## ordered Hf0.5Ti0.5O2 (No. 141)
DFT (PBEsol) results
elastic constant C33: 387.7 GPa
elastic constant C44: 24.83 GPa
Poisson's ratio (Hill average): 0.386
longitudinal speed of sound in a polycrystal: 6.451 km/s
transverse speed of sound in a polycrystal: 2.781 km/s
elastic Debye temperature: 409.0 K

## TiAg2 (No. 63)
DFT (LDA) results
remark: not the ground state; doubtful: it includes the strain energy of another functional's geometry
energy of formation: -0.01 eV per atom

## TiIr4Al3 (No. 139)
PET-OMat-S (machine-learned potential) results
lowest optical phonon at the zone centre (negative if imaginary): 79.25 cm⁻¹

## Mg2CdTe2Se (Cmc21)
DFT (r2SCAN) results
density: 4.309 g/cm³
mean distance to the nearest neighbour: 2.666 Å
lattice constant a: 13.45 Å
lattice constant b: 7.759 Å
lattice constant c: 7.318 Å
mean distance from Te to its 4 nearest neighbours: 2.806 Å

## Zr2N2Te (No. 194), 15 GPa
DFT (r2SCAN) results
lattice constant a: 3.607 Å
lattice constant c: 13.62 Å
density: 7.317 g/cm³
mean distance to the nearest neighbour: 2.293 Å
shortest distance from Te to its first shell of neighbours: 2.980 Å
longest distance from Te to its first shell of neighbours: 3.607 Å

## double perovskite LiBa2ReO6 (No. 225)
vdW-DF3-opt2 results
volume: 13.4 Å³ per atom

## Hf2TaAlC4 (No. 47)
PET-OMAD-S (machine-learned potential) results
volume: 11.4 Å³ per atom

## Cs3RbPd2Te4 (C2), at 2 GPa
r²SCAN+D3(BJ)-ATM results
calculated smallest direct gap: 1.200 eV